Simulation summary

At the ωB97X-D3(BJ) level, gaseous SiH3(hmds)⁺ (doublet, cation of: (bis(trimethylsilyl)amino)silane) shows a Hirshfeld (stockholder) charge of the central Si of 0.43 e, a Hirshfeld atomic charge of each terminal H bound to the Si centre of -0.03 e, a Hirshfeld charge on the bis(trimethylsilyl)amido ligand of 0.68 e, a Hirshfeld spin population on the central Si atom of 0.04, a Hirshfeld spin population of each monatomic H ligand on the central Si of 0.03 and a Hirshfeld spin population on the bis(trimethylsilyl)amido ligand of 0.90. According to ωB97X-D3(BJ), gaseous SiH(OSiH3)⁺ (doublet, cation of: hydrido(siloxo)silicon) has a Hirshfeld (stockholder) charge of the central Si of 0.83 e, a Hirshfeld net atomic charge of the lone H substituent at the central Si of 0.05 e, a Hirshfeld charge on the siloxo ligand of 0.12 e, a Hirshfeld spin population on the central Si atom of 0.71, a Hirshfeld atomic spin population of the lone hydrogen atom on the central silicon of 0.18 and a Hirshfeld spin population on the siloxo ligand of 0.11. According to ωB97X-D3(BJ), gaseous SiF2(OSiH3) (name: difluoro(siloxo)silicon) has a Hirshfeld (stockholder) charge of the central Si of 0.52 e, a Hirshfeld charge q(F) per atom of -0.19 e, a Hirshfeld charge on the siloxo ligand of -0.13 e, a Hirshfeld spin population on the central Si atom of 0.76, a Hirshfeld atomic spin population of each F of 0.07 and a Hirshfeld spin population on the siloxo ligand of 0.10. According to ωB97X-D3(BJ), gaseous Si(SiH3)⁻ (triplet, anion of: (silyl)silicon) has a Hirshfeld (stockholder) charge of the central Si of -0.59 e, a net Hirshfeld charge of the SiH3 fragment of -0.41 e, a Hirshfeld spin population on the central Si atom of 1.66 and an integrated Hirshfeld spin density on the silyl group of 0.34.